Calculated properties

Sr4FeO6 (R-3c), (12-32) surface; r²SCAN; surface energy σ 0.84 J/m2